Computed values

We ran DFT-PBE on rhombohedral Hf7O16Sr2 [R-3] and found that its cell volume per atom is 12.7 Å3/atom.
We ran DFT-PBEsol on tetragonal AlCo2Ti [P4/mmm] and found that its cell volume per atom is 11.9 Å3/atom.
When trigonal GaIn3N4 [P3m1] is calculated with PET-OMat-S (machine-learned potential), the cell volume per atom is 15.0 Å3/atom.
When monoclinic N3Ru2Ta4 [C2/m] (-0.75% (001) biaxial strain) is calculated with DFT-PBEsol, the cell volume per atom is 12.4 Å3/atom.